Q: What does ωB97M-V/SMD//B3LYP-D4 with no outer waters give for [GeF5(OH)]²⁻(aq) (singlet state, octahedral geometry)?
A: The smallest Ge–F Wiberg bond index (WBI) is 0.49, the greatest Wiberg index W(Ge–F) is 0.50 and the Ge–OH Wiberg bond index is 0.62.

Q: What does ωB97M-V/SMD//B3LYP-D4 with no outer waters give for [GeF4(H2O)2]⁰(aq) (singlet state, octahedral geometry)?
A: The smallest Ge–F Wiberg bond index (WBI) is 0.56, the greatest Wiberg index W(Ge–F) is 0.58 and the Ge–OH₂ bond order (Wiberg) is 0.38.

Task: estimate the ωB97M-V/SMD//B3LYP-D4 with no outer waters result for [GeF2(OH)4]²⁻(aq) (singlet state, octahedral geometry).
Answer: smallest Ge–F Wiberg bond index (WBI) 0.45, greatest Wiberg index W(Ge–F) 0.46, WBI_min(Ge–OH) 0.56 and WBI_max(Ge–OH) 0.58